| compound | space group | theory | binding energy of the lowest direct exciton [eV] | energy of the lowest bright exciton [eV] | refractive index at 589 nm with excitons |
|---|---|---|---|---|---|
| Cs4HCl2Br | P2/m | HSE06+BSE | 1.350 | 3.087 | 1.849 |
| Na2SrPbCl6 | R3 | HSE06+BSE | 1.059 | 4.325 | 1.962 |